Computed values

TiS (titanium monosulphide) [P-6m2], +1.5% shear strain between [1-100] and [0001]
functional: LDA
density of states within about 0.2 eV of the Fermi level: 0.196 states/eV per atom
mean Fermi velocity: 2.240 10⁵ m/s
energy relative to the unstrained cell: 1.670 meV/atom
shear stress: 2.554 GPa

CaSc2Rh3 [P4/mmm]
functional: GGA-PBEsol
density of states within about 0.2 eV of the Fermi level: 0.361 states/eV per atom
shear modulus (Hill average): 49.38 GPa
Young's modulus (Hill average): 129.8 GPa
elastic constant C11: 189.4 GPa
elastic constant C12: 80.66 GPa
elastic constant C13: 81.90 GPa

Mg2NiAu3 [R-3m]
functional: optB88-vdW
density of states within about 0.2 eV of the Fermi level: 0.540 states/eV per atom

Mo3Co2Ni [P-6m2]
functional: PBEsol+SOC
density of states within about 0.2 eV of the Fermi level: 1.037 states/eV per atom
largest spin moment on one atom: 0.525 μB
largest orbital moment on one atom, in size: 0.040 μB

Ta3Sc2Zn [P4/mmm]
functional: HSE
density of states within about 0.2 eV of the Fermi level: 0.753 states/eV per atom

Co2Sn3 [P-3m1]
functional: HISS
density of states within about 0.2 eV of the Fermi level: 0.264 states/eV per atom

CaRh3Ga2 [P6/mmm], on the lattice of LaRh3Ga2
functional: r²SCAN
remark: doubtful
density of states within about 0.2 eV of the Fermi level: 0.501 states/eV per atom

ScTe (scandium monotelluride) [P63/mmc], +1.6% biaxial strain in the (0001) plane
functional: r2SCAN+SOC
density of states within about 0.2 eV of the Fermi level: 0.605 states/eV per atom
energy relative to the unstrained cell: 3.475 meV/atom
mean in-plane stress, positive in tension: 1.374 GPa

V3AgCu [I4mm]
functional: LDA
density of states within about 0.2 eV of the Fermi level: 0.819 states/eV per atom

Ba2Zn4AlGaSn2 [Amm2]
functional: r²SCAN
remark: doubtful
density of states within about 0.2 eV of the Fermi level: 0.369 states/eV per atom

HfNb5 [Cmmm]
functional: LDA
density of states within about 0.2 eV of the Fermi level: 1.522 states/eV per atom

SrLaAgGe [F-43m]
functional: r²SCAN
remark: doubtful
density of states within about 0.2 eV of the Fermi level: 0.344 states/eV per atom
mean Fermi velocity: 3.535 10⁵ m/s
Drude plasma energy (mean over directions): 2.171 eV
resistivity times mean free path, ρλ (mean over directions): 67.74 10⁻¹⁶ Ω m²